{"compound": "monoclinic HfO2", "space_group": "P21/c", "system": "Lu on Hf's site next to interstitial Li, charge +1, spin 1/2, about C1 symmetry, nucleus: O with 3 Hf at 2.04 to 2.17 Å, 2.72 Å from the atom with the most spin", "method": "r2SCAN on HSE06 geometries", "remark": "in a test radical the isotropic part was over 25% off the all-electron value", "isotropic ¹⁷O hyperfine coupling a [MHz]": -14.8, "axial ¹⁷O hyperfine coupling b (A∥ = a + 2b) [MHz]": -14.4}
{"compound": "theta-Al2O3", "system": "hafnium–silicon defect pair (Hf_{Al}–Si_{Al}), charge -1, spin 1/2, on the Al site with 4 O at a mean 1.77 Å and the Al site with 6 O at a mean 1.93 Å, about Cs symmetry, nucleus: O with 3 Al at 1.78 to 1.82 Å, 3.31 Å from the atom with the most spin", "method": "DFT-HSE06", "isotropic ¹⁷O hyperfine coupling a [MHz]": -106, "axial ¹⁷O hyperfine coupling b (A∥ = a + 2b) [MHz]": -10.6, "quadrupole coupling eQVzz/h of ¹⁷O [MHz]": 3.45, "field-gradient asymmetry η": 0.20, "net spin on the atom (in its Voronoi cell) [electrons]": 0.083, "net s spin on the atom (in its PAW sphere) [electrons]": 0.011}